| formula | symmetry | theory | calculated bandgap energy [eV] |
|---|---|---|---|
| YInSe3 | Cmc21 | DFT-HSE06 | 2.2 |
| Na₃LaTa₄O₁₂F₂ | R-3m | DFT-HSE06 | 5.2 |